crystal	symmetry	method	remark	heat of formation [eV/atom]
Cu₃VS₂Te₂	#35	mBEEF	-	-0.48
Zr₆Ge₂Al	#189	r2SCAN-L	-	-0.57
CaNiAgSi2	I-4m2	LDA	-	-0.47
defect chalcopyrite ZnAl₂Te₄	-	N12	-	-0.36
ZrCu₃S₄	#215	GGA-PBEsol	-	-0.60
ScZr₄Ga	#65	r²SCAN	-	-0.20
Ti2Ta5Nb	I4/mmm	PET-OMAD-S (machine-learned potential)	-	0.03
CsRb₃N₆I₂	#75	r²SCAN	-	-0.75
KCdCl₂Br	#123	GGA-PBEsol	-	-1.41
Ga3Al2AsN2P2	Cm	r²SCAN	-	-0.56
Sc₂Co₂MnCuGe₄	#21	r²SCAN	-	-0.43
Ba₃IrO₆	#12	HSE06	not the ground state	-2.01